First-principles data

crystal  space group  method  result  expt.
Cs4MnZr2Cl12  P3m1  r2SCAN+rVV10  formation energy from the elements -2.21 eV atom⁻¹  -
Ca(SCN)2  P-4m2  DD-r2SCANH  computed bandgap energy 5.73 eV  -
Cd1 Cu2 Ga2 Te5  C2, #5  DFT (r2SCAN)  density ρ 5.87 g cm⁻³; formation energy with respect to competing phases 18 meV atom⁻¹; cohesive energy (E_coh) 2.96 eV atom⁻¹  -
Cu1 Li3 O2  Ibam, #72  DFT (r2SCAN)  electronic contribution to the dielectric constant 4.08; lowest optical phonon frequency 153 1/cm; highest zone-centre vibrational frequency including the LO shift 729 1/cm; in-phase vibration frequency of Li and its periodic replicas 430 1/cm  -
Br1 Cl3 O3 Ta2  Cm, #8  r2SCAN+D4  lowest optical phonon frequency 49 1/cm; highest zone-centre vibrational frequency including the LO shift 949 1/cm; summed width of the hyperbolic frequency windows 707 1/cm; lowest polar phonon frequency 71 1/cm  -
Al1 Li3 Pd1  R-3m, #166  DFT (r2SCAN)  atomic volume 14.8 Å³/atom  -
Ca2Pd2H5  P4/mmm  r2SCAN+rVV10  formation energy from the elements -0.60 eV atom⁻¹  -
Cu1 Ge2 Hf1  P4/nmm, #129  DFT-PBEsol  intrinsic resistivity at 300 K 20.9 μΩ-cm  -
Rb2SiF6  Fm-3m  hybrid DFT (HSE06)  computed bandgap energy 9.59 eV  -
Ba1 Ga3 Sn1  I4mm, #107  DFT (r2SCAN)  spectrally averaged (700–1350 nm) volume-normalised absorption of a small nanosphere in water 4.3 μm² per μm³; spectrally averaged (400–700 nm) volume-normalised absorption of a small nanosphere in water 11.2 μm² per μm³  -
Sn1 V3  Cmcm, #63  DFT (r2SCAN)  formation energy from the elements -0.11 eV atom⁻¹  Sn1 V3 (cubic, Pm-3n): formation enthalpy = -66.9 kJ/mol (298 K)
La3 Sb1  Pm-3n, #223  DFT (r2SCAN)  atomic volume 33.0 Å³/atom  -
Be1 Ge1 O4 Pb1  I-4, #82  DFT (r2SCAN)  clamped-ion permittivity ε∞ computed with the r2SCAN functional 3.92  -
Be2 Ge2 Sr1  P4/nmm, #129  r2SCAN, for the best-conducting or the mean polarisation  energy ħω_pl of the lowest plasma resonance (highest-conductivity or mean polarisation) 14.68 eV  -
LiBF4 (lithium tetrafluoroborate)  I-4, #82  r2SCAN+rVV10  minimum optical phonon frequency at q = 0 72 1/cm; highest zone-centre vibrational frequency including the LO shift 1156 1/cm  -
chalcopyrite zinc silicon arsenide  -  r2SCAN+rVV10  electron effective mass 0.35 m_0  -